First-principles data

TASK gives O-site N near the a-Al2O3/a-InGaZnO4 interface (distance from interface 1 into the amorphous InGaZnO4: 0.2 Å) (remark: one site in one model; a metastable level in HSE06; the glass itself may hold the carrier; includes a wider rearrangement of the stack; the same calculation in HSE06 missed its lab check) a transition level above valence band of amorphous InGaZnO4 (+4/+3) of 0.95 eV.
DFT (r2SCAN) predicts that near-interface oxygen vacancy in a-SiO2/a-InGaZnO4 (0.7 Å from interface 2 in a-InGaZnO4, coordinated by 1 In, 1 Si and 1 Zn) (remark: one site in one model; one charge is only metastable; a lower structure may be missing; the same calculation in HSE06 missed its lab check) has a transition level above valence band of amorphous InGaZnO4 (+2/+1) of 3.74 eV.
DFT (r2SCAN) predicts that near-interface oxygen vacancy in a-HfO2/a-InGaZnO4 (5.1 Å from interface 1 in a-InGaZnO4, coordinated by 2 Ga, 1 In and 1 Zn) (remark: one site in one model; one charge is only metastable; the glass itself may hold the carrier; the defect moves or rebonds away from this site; not converged with the cell's size; a lower structure may be missing; the same calculation in HSE06 missed its lab check) has a transition level above valence band of amorphous InGaZnO4 (+2/0) of 2.39 eV.